Sr2ZnHgO4 (space group P2/m, monoclinic)
functional: DFT-HSE06
energy of mixing from SrZnO2 and SrHgO2 in the R-3m structure: 8.145 meV/atom